Simulation summary

DFT-r2SCAN run on Mo (#229), W on one Mo site paired with F displaced from the center of a second, vacant Mo site, separated by 4.17 Å, their lattice sites by 3.15 Å, no host atom adjacent to both, 5 Mo around F, 108-site supercell (remark: this method missed its lab check on indium's pairs in Cu and Ag; may include binding to the vacancy beside F) finished: binding energy (positive if they attract) = 0.008 eV
PBEsol on rescaled r²SCAN geometries run on Cu (#225), Mn-Ru complex formed by replacing two Cu atoms with one Mn and one Ru, supercell size: 108 sites (remark: the same calculation in r2SCAN missed its lab check on indium's pairs in Cu and Ag) finished: binding energy (of the most stable configuration found, positive if they attract) = 0.281 eV